With DFT-r2SCAN, we obtain for AgSe<sub>3</sub>Sn<sub>2</sub> (C2/m, monoclinic) (ordered, space group C2/m) a density of states within about 0.4 eV of the Fermi level of 0.354 states/eV per atom and an energy relative to the Immm order of 6.998 meV/atom.

Calculations on ordered Hf<sub>0.5</sub>Ti<sub>0.5</sub>Ag<sub>5</sub> (I4/mmm, tetragonal) with BEEF-vdW yield a density of states within about 0.4 eV of the Fermi level of 0.581 states/eV per atom.

With DFT-PBEsol, we obtain for CoCu<sub>3</sub> (Cmcm, orthorhombic) (parallel spins) a density of states within about 0.4 eV of the Fermi level of 0.762 states/eV per atom, a spin polarisation near the Fermi level of -53.74 % and a largest spin moment on one atom of 1.464 μB.

Calculations on AlRuTi (Amm2, orthorhombic) with rev-vdW-DF2 yield a density of states within about 0.4 eV of the Fermi level of 1.025 states/eV per atom.

Calculations on Ni<sub>3</sub>Pt<sub>5</sub>Si<sub>4</sub> (I-42m, tetragonal) (ordered, space group I-42m, 58% unlike pairs) with DFT-PBEsol yield a density of states within about 0.4 eV of the Fermi level of 0.423 states/eV per atom and an energy relative to the I-42m order with 75% unlike pairs of 23.19 meV/atom.

With rVV10, we obtain for ordered Zn<sub>0.25</sub>Hg<sub>0.75</sub>P<sub>2</sub> (C2/m, monoclinic) (biaxially strained by -0.75% in the (100) plane) a density of states within about 0.4 eV of the Fermi level of 0.182 states/eV per atom, an energy relative to the unstrained cell of 0.687 meV/atom and a mean in-plane stress, positive in tension of -0.640 GPa.

With DFT-PBEsol, we obtain for CuIr<sub>4</sub>NiW<sub>2</sub> (P4/nmm, tetragonal) a density of states within about 0.4 eV of the Fermi level of 0.678 states/eV per atom.

With DFT-r2SCAN, we obtain for O<sub>4</sub>Pt<sub>3</sub> (Pm-3n, cubic) (uniaxial strain ε = -1.5% along [001]) (remark: doubtful) a density of states within about 0.4 eV of the Fermi level of 0.615 states/eV per atom.

With DFT-PBEsol, we obtain for spinel Cr<sub>2</sub>CuTe<sub>4</sub> (tetrahedral spin order) a density of states within about 0.4 eV of the Fermi level of 0.428 states/eV per atom, a largest spin moment on one atom of 2.762 μB and an energy relative to the parallel start of 92.22 meV per Cr atom. Experimentally, Cr2CuTe4 (spinel, Fd-3m) has an ordered moment of 3.1118 μB (for Cr, 4.2 K, B site).

Calculations on Pt<sub>4</sub>S<sub>7</sub>Se<sub>3</sub>Zr (P3m1, trigonal) (biaxially strained by -0.8% in the (0001) plane) with rev-vdW-DF2 yield a density of states within about 0.4 eV of the Fermi level of 0.140 states/eV per atom, an energy relative to the unstrained cell of 1.559 meV/atom and a mean in-plane stress, positive in tension of -1.567 GPa.

With DFT-r2SCAN, we obtain for Si<sub>3</sub>W<sub>5</sub> (I4/mcm, tetragonal) (biaxially strained by +1.6% in the (110) plane) a density of states within about 0.4 eV of the Fermi level of 0.563 states/eV per atom, an energy relative to the unstrained cell of 11.78 meV/atom and a mean in-plane stress, positive in tension of 7.797 GPa.

With r2SCAN+SOC, we obtain for AsIrLaPRu (C222, orthorhombic) a density of states within about 0.4 eV of the Fermi level of 0.467 states/eV per atom and an energy relative to the C2221 order of 6.890 meV/atom.